{"formula": "Ba2PtGe3", "sg": "Fmmm", "xc": "r²SCAN", "enthalpy of formation [eV atom⁻¹]": -0.8}
{"formula": "Y2MgCu2 intermetallic", "sg": "Cmmm", "xc": "r²SCAN", "interband contribution to ε2 at 0.5 eV": 84, "interband contribution to ε2 at 0.75 eV": 62, "interband contribution to ε2 at 1 eV": 34, "interband contribution to ε2 at 1.25 eV": 21, "interband contribution to ε2 at 1.5 eV": 15, "interband contribution to ε2 at 2 eV": 12}
{"formula": "BaSrGa2Si2", "sg": "P63/mmc", "xc": "r²SCAN", "reflectivity for light of wavelength 450 nm [%]": 40, "reflectivity for light of wavelength 550 nm [%]": 41, "reflectivity for light of wavelength 633 nm [%]": 33, "reflectivity for light of wavelength 650 nm [%]": 33}
{"formula": "Hf3Cu4 intermetallic", "sg": "I4/mmm", "xc": "r²SCAN", "optical dielectric constant (real part, 633 nm)": 6.2, "imaginary part of the dielectric function at 633 nm": 23}
{"formula": "Li2SbSe3", "sg": "C2/m", "xc": "r²SCAN", "optical dielectric constant (real part, 633 nm)": 6.7, "imaginary part of the dielectric function at 633 nm": 5.5}
{"formula": "calcium lead tin sulfide Ca2PbSnS4", "sg": "P2/m", "xc": "r²SCAN", "theoretical direct gap Eg^dir [eV]": 1.78, "theoretical Eg^SOC [eV]": 1.52}
{"formula": "Sr4MgIn2 intermetallic", "sg": "R-3m", "xc": "r²SCAN", "lightness in the CIE L*a*b* color space": 77, "a*": -3, "b*": -6, "chroma C*": 6}
{"formula": "V2NiAu intermetallic", "sg": "P4/mmm", "xc": "r²SCAN", "lightness in the CIE L*a*b* color space": 80, "a*": 1, "b*": -1, "chroma C*": 1}
{"formula": "hafnium nickel nitride Hf2NiN", "sg": "Cmcm", "xc": "r²SCAN", "plasma energy [eV]": 4.61, "rms Fermi velocity ⟨v_F²⟩^(1/2) [×10⁵ m/s]": 5.01, "product of resistivity and mean free path [×10⁻¹⁶ Ω m²]": 12.6, "minimum plasma energy ħω_p [eV]": 2.20, "ωp,max [eV]": 5.69, "best-axis ρλ [×10⁻¹⁶ Ω m²]": 8.42}
{"formula": "C9H11Cu2N15", "sg": "P-1", "xc": "r²SCAN+rVV10 shifted to the HSE06 gap", "direct absorption onset at α = 1 μm⁻¹ [eV]": 3.17, "theoretical absorption threshold measured from the band-gap energy [eV]": 0.04, "direct absorption onset at α = 10 μm⁻¹ [eV]": 3.26, "direct absorption coefficient at 589 nm [per μm]": 0.00, "limiting efficiency of a 0.5-micrometre-thick solar cell based on the direct absorption spectrum [%]": 3.0}
{"formula": "Na3AlBi2 intermetallic", "sg": "Ibam", "xc": "r²SCAN+rVV10", "formation energy relative to the convex hull [meV atom⁻¹]": 12, "cohesive energy [eV atom⁻¹]": 2.41, "density ρ [g cm⁻³]": 4.91, "spin-orbit-corrected formation energy per atom [eV atom⁻¹]": -0.355}
{"formula": "thallium praseodymium thulium selenide Tl3PrTm2Se6", "sg": "C2/m", "xc": "HSE06", "remark": "4f levels left out", "theoretical direct gap Eg^dir [eV]": 2.00, "theoretical Eg^SOC [eV]": 1.64, "theoretical Eg^dir (with SOC) [eV]": 1.85}
{"formula": "radium yttrium copper selenide RaYCuSe3", "sg": "Cmcm", "xc": "r²SCAN+rVV10", "⟨V_Bader⟩(Ra) [Å^3]": 30.1, "⟨V_Bader⟩(Y) [Å^3]": 14.9, "⟨V_Bader⟩(Cu) [Å^3]": 14.7, "⟨V_Bader⟩(Se) [Å^3]": 32.8}
{"formula": "C5H4CaN2O5", "sg": "P21/c", "xc": "r²SCAN+rVV10", "1s-projected electron count per H site in the occupied bands": 0.5, "occupied H 1s band center relative to the valence band maximum [eV]": -7.78}
{"formula": "cesium copper manganese sulfide Cs2CuMnS4", "sg": "Fddd", "xc": "r²SCAN+rVV10 shifted to the HSE06 gap", "theoretical absorption threshold measured from the band-gap energy [eV]": 0.19, "direct absorption onset at α = 10 μm⁻¹ [eV]": 1.09, "direct absorption coefficient at 589 nm [per μm]": 10, "limiting efficiency of a 0.5-micrometre-thick solar cell based on the direct absorption spectrum [%]": 23.4}
{"formula": "La2CoCuZn intermetallic", "sg": "P21/m", "xc": "r²SCAN", "enthalpy of formation [eV atom⁻¹]": -0.1}